{"formula": "MgCp2 adsorbed on hydroxylated monoclinic HfO2(001), with 7.6 bridging OH per nm²", "case": "coverage 0.95 per nm², intact", "xc": "r2SCAN+rVV10", "remark": "not checked against measurements; partly dissociated, with a bond stretched by over 18%", "adsorption energy (negative if bound) [eV]": -1.25}
{"formula": "AlCl₃ adsorbed on the Al-terminated Al₃Ta(110) surface pre-covered by 15.1 F nm⁻²", "case": "lateral cell area: 1.4 nm²", "xc": "RPBE//rev-vdW-DF2", "remark": "the same calculation in rev-vdW-DF2 missed its lab check on clean surfaces; the surface itself rearranges; the layer rearranges into a lower form than its reference; it may split as it lands; the search may have missed a lower arrangement of the layer; may include a further rebuilding of the surface", "adsorption energy (negative if bound) [eV]": -0.72}
{"formula": "Ru(C6H6)(chd) adsorbed on Ru(10-15) precovered with 5.9 CO per nm²", "case": "1.69 nm² cell, chd: 1,3-cyclohexadiene", "xc": "rev-vdW-DF2", "remark": "this method missed its lab check on clean surfaces; an adsorbate's ring lies on the surface, and has nearly left its metal", "adsorption energy (negative if bound) [eV]": -3.94}
{"formula": "N₂H₄ adsorbed on fluorinated bixbyite In₂O₃(111) with 3.4 bridging F per nm²", "case": "molecular adsorption, coverage 0.56 nm⁻²", "xc": "r2SCAN+rVV10", "remark": "not checked against measurements", "adsorption energy (negative if bound) [eV]": -1.73}
{"formula": "CO₂ on Al-terminated RuAl(100) with 11.2 preadsorbed CO per nm²", "case": "lateral cell area: 1.07 nm²", "xc": "r2SCAN+rVV10//rev-vdW-DF2", "remark": "the same calculation in rev-vdW-DF2 missed its lab check on clean surfaces; an adsorbed state may be short-lived", "adsorption energy (negative if bound) [eV]": -0.14}
{"formula": "acetylacetone (enol) adsorbed on bare anatase TiO2(001)", "case": "molecular adsorption, coverage 0.78 nm⁻²", "xc": "HSE06-D3//r2SCAN+rVV10", "remark": "the real surface's reconstruction is left out; the surface is metastable, as it has a lower form; at best metastable, as a reacted form is lower in r2SCAN+rVV10; a bond of the surface opens", "adsorption energy (negative if bound) [eV]": -2.55}
{"formula": "PH₃ adsorbed on Cl-terminated Ge(111), with one Cl on each top Ge atom", "case": "molecular adsorption, coverage 0.80 nm⁻²", "xc": "r2SCAN+rVV10", "remark": "not checked against measurements", "adsorption energy (negative if bound) [eV]": -0.14}
{"formula": "(1,3-cyclohexadiene)(methylcyclopentadienyl)iridium adsorbed on Ir(111), with a quarter layer of O in fcc hollows (2×2)", "case": "molecular adsorption, coverage 0.98 nm⁻²", "xc": "rev-vdW-DF2", "remark": "not checked against measurements; partly dissociated, with a bond stretched by over 18%; a bond of the surface opens", "adsorption energy (negative if bound) [eV]": -1.86}